Calculated properties

tetragonal MgTiPt2Sb2 (I-42d), H_i defect
functional: r2SCAN+rVV10
binding energy of a single interstitial H atom: -1.33 eV
excess volume of the cell with one added H atom over the pristine cell: 2.6 Å³
M_tot(host cell + one H atom) − M_tot(host cell): 0.00 μ_B

orthorhombic Ga3SbO6F2 (Cmmm)
functional: optB86b-vdW
formation energy from the elements: -2.00 eV per atom

monoclinic Ba10Tb20O39(O2) (Pm)
functional: r2SCAN meta-GGA
remark: 4f levels left out
calculated band gap Eg: 3.59 eV

cubic ZrNb3N4 (Pm-3m)
functional: r2SCAN meta-GGA
average volume per atom: 11.1 Å^3/atom

orthorhombic Ca2GeO4 (1 1 1) surface (Pbam)
functional: r2SCAN meta-GGA
ionization potential (IP): 4.66 eV

zinc-blende CdSe (F-43m)
functional: r2SCAN+rVV10
volumetric mass density: 5.60 g/cc
energy above the convex hull of competing phases: -376 meV atom⁻¹
cohesive energy: 2.74 eV per atom
observed: density 5.66 g/cm³ (zinc blende); CdSe (P63mc): cohesive energy 484 kJ/mol (heats of formation)

trigonal BiCuS2 (P3m1)
functional: HSE06 hybrid DFT
calculated band gap Eg: 1.04 eV
observed: BiCuS2 (Pnma): band gap 1.65 eV (approximate value)

rhombohedral LiSbTe2 (R-3m)
functional: r2SCAN+rVV10
average volume per atom: 28.2 Å^3/atom

tetragonal Ba2Ta7O8NS (P4/nmm)
functional: r2SCAN meta-GGA
average volume per atom: 14.5 Å^3/atom

trigonal Ca7Cd4Sb4Te5 (P-3m1)
functional: r2SCAN+rVV10
formation energy from the elements: -1.24 eV per atom

tetragonal BeSiAs2 (1 1 2) surface (P-4m2)
functional: r2SCAN meta-GGA
γ_surf: 1.00 J/m²

trigonal Ta17Mo18CuC18 (P3m1), ISPIN = 1
functional: r2SCAN meta-GGA
formation energy from the elements: -0.36 eV per atom